We ran DFT-r2SCAN on BaSrZn$_4$ in Immm and found that its wavenumber of the lowest-lying optical phonon at the Brillouin zone centre (negative if imaginary) is 40.33 1/cm.
We ran r²SCAN+rVV10 on Pb$_2$Sc$_2$STe$_4$ in R3m and found that its wavenumber of the lowest-lying optical phonon at the Brillouin zone centre (negative if imaginary) is 19.74 1/cm.
We ran DFT-PBEsol on LaYCN$_2$O$_2$ in P3m1 and found that its wavenumber of the lowest-lying optical phonon at the Brillouin zone centre (negative if imaginary) is 105.6 1/cm, its average high-frequency dielectric constant is 4.242, its average lattice thermal conductivity at room temperature is 4.624 W/(m·K), its lattice thermal conductivity perpendicular to the c axis at room temperature is 5.582 W/(m·K), its κ$_L$,c(300 K) is 2.710 W/(m·K) and its κ$_l$,avg (300 K, no isotope scattering) is 4.624 W/(m·K).
When HgSe (mercury selenide) in P3$_2$21 ([1-100] axis strained by -2.25%, remaining dimensions unchanged) is calculated with SevenNet-l3i5 (machine-learned potential), the wavenumber of the lowest-lying optical phonon at the Brillouin zone centre (negative if imaginary) is 19.66 1/cm.